| formula | space group | functional | cell volume per atom [Å³/atom] |
|---|---|---|---|
| Er2Ni2In | Cmmm | DFT-r2SCAN | 20 |